Simulation summary

r2SCAN+rVV10 on r2SCAN geometries predicts that (111) cleavage through a layer of substitutional W on Co sites in CoSi2 (cobalt disilicide) in No. 225 (CaF2-type structure, W areal density 2.05 nm⁻² or 1 per 4 in-plane primitive cells, neutral supercell, cut between layers spaced 1.53 Å, Si outermost on both faces) (remark: not checked against measurements) has a change in work of separation per W solute atom vs. the undoped crystal, without surface relaxation of -0.32 eV, an ideal cleavage strength (rigid separation, estimated at the opening where the r2SCAN stress peaks) of 30.4 GPa and a relative change in peak traction compared with the pure crystal, estimated at the r2SCAN peak opening of -4.5 %.